Calculated properties

r2SCAN-D4/SMD//B3LYP-D4 run on aqueous cleavage of the Ge-O bond of Ge(GeH3)3-OGeH3 (a cluster model of germanium's native oxide) by H2O2 (keeping its O-O bond), explicit solvation by 3 extra waters, 1 molar etchant, direct channel, not via an adduct (remark: this method missed its lab check) finished: Gibbs energy of the reactant complex relative to the separated reactants (25 °C) = 12.7 kJ/mol, Gibbs energy of the product complex relative to the separated reactants (25 °C) = 16.6 kJ/mol
B3LYP-D4/C-PCM run on first intermediate in H3PO4-induced Ga–P bond rupture in water for a Ga(OH)2(H2O)–PH2 cluster representing GaP, 6 further explicit waters, etchant at 1 mol/L, a path on which the metal first binds the new group; at this point: with the bond whole and a new group other than water on the metal finished: Ga-P distance (bond to the leaving group) = 2.328 Å
PBEsol on HSE06 geometries run on slab of GaN with SiO2-covered polar faces, O vacancy (charge 0; 2.5 Å into the amorphous SiO2 from the interface at the Ga face (0001) of GaN; nearest its centre are Si at 1.4 Å, Si at 1.4 Å and O at 2.1 Å) in a stack (remark: atoms' shifts narrowly missed their lab check; one small model of the interface) finished: initial-state Ga 2p binding-energy shift caused by the defect (one atom 3.7 Å from the defect's centre) = -0.12 eV, initial-state Ga 2p binding-energy shift caused by the defect (one atom 3.8 Å from the defect's centre) = -0.13 eV, initial-state O 1s binding-energy shift caused by the defect (one atom 3.8 Å from the defect's centre) = -0.02 eV, initial-state Ga 2p binding-energy shift caused by the defect (one atom 3.9 Å from the defect's centre) = 0.25 eV, initial-state Si 2p binding-energy shift caused by the defect (one atom 4.0 Å from the defect's centre) = 0.05 eV
DD-RSH-CAM run on InAlP2 (space group P-4m2, tetragonal), vanadium at the aluminum position finished: distance from the V atom to its nearest neighbour, P (charge 0) = 2.42 Å, displacement of the V atom from the lattice site (charge 0) = 0.00 Å, distance from the V atom to its nearest neighbour, P (charge -1) = 2.47 Å, displacement of the V atom from the lattice site (charge -1) = 0.15 Å
LAK on r2SCAN geometries run on ZnTe:P (F-43m, [P] = 1.1×10²¹ cm⁻³, 6.25% of the Te sublattice), periodically repeated neutral impurity, at the pure host's r2SCAN+rVV10 lattice constants, SOC not included (remark: the same calculation in HSE06 missed its lab check) finished: rise of the absorption edge = 0.385 eV, optical effective mass of the holes = 0.564 m_e, unscreened plasma energy = 1.65 eV
rev-vdW-DF2//r2SCAN+rVV10 run on clean silicon (111) surface with a 2×2 array of adatoms, reaction InCl3(g) → InCl2* + Cl* (dissociative adsorption; InCl2 goes to the Si rest atom and Cl to the Si adatom) at an adatom and the nearest rest atom (bare Si and bare Si), 1.54 nm² surface cell (remark: not checked against measurements) finished: reaction energy (from the separated reactants to the product) = -2.55 eV
optB88-vdW//rev-vdW-DF2 run on decomposition of SiH3N(CH3)2* to SiH2N(CH3)2* + H* over silicon-terminated Mo3Si(110) with preadsorbed fluorine (14.8 atoms/nm²), surface cell area 1.35 nm² (remark: the same calculation in rev-vdW-DF2 missed its lab check on clean surfaces' barriers; the surface itself rearranges; the layer rearranges into a lower form than its reference; an adsorbed state may be short-lived; it may split as it lands; counts from the reactant's rearranged layer; the top may be too high, as its layer is in a higher form than the reactant's; may include a further rebuilding of the surface; the saddle is mainly another motion than the bond's breaking) finished: activation barrier from the adsorbed reactant = 0.99 eV
rev-vdW-DF2//r2SCAN+rVV10 run on amorphous-phase HfOF2, reaction HfBr4* → Hf vacancy + HfBr4(g) at a top Hf atom (originally bonded to 6 F), 1.39 nm² surface cell (remark: not checked against measurements; a state may be metastable; one site of one small amorphous model) finished: desorption energy of the etch product = 1.47 eV
r2SCAN-D4//ωB97X-D3(BJ) run on gaseous ScCl3(PMe3), name: trichloro(trimethylphosphine)scandium (remark: not checked against measurements) finished: vertical ionization energy = 9.54 eV, adiabatic ionization energy = 8.60 eV, vertical electron affinity = 0.22 eV, adiabatic electron affinity = 0.74 eV, anion vertical detachment energy = 1.28 eV
r²SCAN run on copper (space group Fm-3m, cubic), (111) cleavage through a layer of substitutional Ag on Cu sites, 1 Ag per 2 primitive in-plane unit cells (planar density 9.04 × 10¹⁴ cm⁻²), electrically neutral cell, fracture plane between layers initially 2.06 Å apart finished: traction (at a rigid opening of 0.25 Å) = 15.1 GPa, traction (at a rigid opening of 0.45 Å) = 17.8 GPa, traction (at a rigid opening of 0.65 Å) = 17.0 GPa, traction (at a rigid opening of 0.9 Å) = 14.4 GPa, traction (at a rigid opening of 1.4 Å) = 8.76 GPa, traction (at a rigid opening of 2.2 Å) = 3.32 GPa
HSE06 on r2SCAN geometries run on amorphous Ga-Zn oxide (Ga:Zn = 1:2), Zn atom (bonded to 4 O; 3.82 Å from the defect) at an O vacancy (charge 0; the missing O was bonded to 4 Zn; nearest metals Zn at 1.7 Å, Zn at 1.8 Å, Zn at 2.0 Å, Zn at 3.1 Å and Zn at 3.3 Å) (remark: such values missed their lab check; a learned potential made the glass; the sign means little, as η is near 1) finished: quadrupole coupling C_Q of ⁶⁷Zn = 16.2 MHz
HSE06 on r2SCAN geometries run on amorphous In-Ga oxide (In:Ga = 3:1), O atom (bonded to 3 In and 1 Ga; 3.81 Å from the defect) at interstitial H (charge -1; as H on metal; nearest metals In at 1.9 Å, In at 1.9 Å, In at 2.4 Å, In at 3.1 Å and In at 3.2 Å) (remark: such values missed their lab check; a learned potential made the glass; usually not the lowest form at this charge) finished: quadrupole coupling C_Q of ¹⁷O = -1.73 MHz
rev-vdW-DF2//r2SCAN+rVV10 run on (001) SnF4, reaction Sn* + 4 F* + NH3(g) → Sn vacancy + SnF3(NH2)(g) + HF(g) at a top Sn atom (originally bonded to 6 F), 1.65 nm² surface cell (remark: r2SCAN+rVV10 missed its lab check on which materials etch) finished: overall reaction energy per atom removed = 3.55 eV
RPBE at r2SCAN's lattice run on wurtzite zinc(II) oxide (space group P63mc, hexagonal), (N_O + Ag_Zn) complex, charge 0, C1 symmetry, atom: the defect's N, with 3 Zn and 1 Ag as neighbours finished: single-atom (Einstein) wavenumber (stiffest axis, with all other atoms held, 72-site cell, one k-point) = 566 cm-1
HSE06 ΔSCF on r2SCAN geometries run on 4H-SiC (space group P63mc), Sc on Si's site next to interstitial F, 4H polytype, charge -2, on the Si site with 4 C at 1.88 to 1.89 Å, atom: Sc with 4 C at 2.13 to 2.18 Å and 1 F at 2.21 Å, part of the defect (remark: such values missed their lab check, which had only other elements) finished: core-level Sc 2p binding-energy shift (relative to Sc on Si's site at charge -1) = -0.37 eV
transition-state theory with Eckart tunneling on PW6B95-D3(BJ)//ωB97X-D3(BJ) run on gas-phase proton-transfer reaction Si(OCH3)4 + HI → SiI(OCH3)3 + CH3OH (remark: the same calculation in ωB97M-V missed its lab check on rates) finished: log10 of the rate constant in cm³ molecule⁻¹ s⁻¹ (100 °C, high-pressure limit) = -25.0, log10 of the rate constant in cm³ molecule⁻¹ s⁻¹ (200 °C, high-pressure limit) = -22.6, log10 of the rate constant in cm³ molecule⁻¹ s⁻¹ (300 °C, high-pressure limit) = -21.0, log10 of the rate constant in cm³ molecule⁻¹ s⁻¹ (400 °C, high-pressure limit) = -19.9